{"formula": "monoclinic EuY17Ga5SiO36", "sg": "Cm", "xc": "r2SCAN", "bulk modulus B [GPa]": 143}
{"formula": "Pt3Cd7", "sg": "Imm2", "xc": "r2SCAN", "bulk modulus B [GPa]": 82}
{"formula": "triclinic CsLiMg4(BF4)10", "sg": "P-1", "xc": "r2SCAN", "bulk modulus B [GPa]": 5}
{"formula": "Sc4C2SI", "sg": "R-3m", "xc": "r2SCAN", "bulk modulus B [GPa]": 102}
{"formula": "MgV3O7", "sg": "Pnma", "xc": "r2SCAN+U", "bulk modulus B [GPa]": 80}
{"formula": "monticellite (CaMgSiO4)", "sg": "Pnma", "experiment": "bulk modulus 113 GPa (monticellite, 300 K)", "xc": "r2SCAN", "bulk modulus B [GPa]": 111}
{"formula": "triclinic Ta35WN18", "sg": "P1", "xc": "r2SCAN", "bulk modulus B [GPa]": 302}
{"formula": "Sr2Ta2O7", "sg": "P21/c", "xc": "r2SCAN", "bulk modulus B [GPa]": 125}
{"formula": "rhombohedral Zr2Be17", "sg": "R-3m", "xc": "r2SCAN+rVV10", "bulk modulus B [GPa]": 131}
{"formula": "monoclinic Be2NiMnAl2O8", "sg": "P2_1/m", "xc": "r2SCAN+U", "bulk modulus B [GPa]": 216}
{"formula": "trigonal Na2PtCuSn2", "sg": "P3m1", "xc": "r2SCAN", "bulk modulus B [GPa]": 49}
{"formula": "rhombohedral La2Ir3Ga", "sg": "R-3m", "xc": "r2SCAN", "bulk modulus B [GPa]": 152}
{"formula": "triclinic Ag7ZnGa7MoTe4S12", "sg": "P1", "xc": "r2SCAN", "bulk modulus B [GPa]": 56}
{"formula": "triclinic Pb2PtSe2", "sg": "P1", "xc": "r2SCAN", "bulk modulus B [GPa]": 44}
{"formula": "triclinic Cs2S6O19", "sg": "P-1", "xc": "r2SCAN+rVV10", "bulk modulus B [GPa]": 15}
{"formula": "BaSc5Ru4", "sg": "P4/nmm", "xc": "PBEsol", "bulk modulus B [GPa]": 44}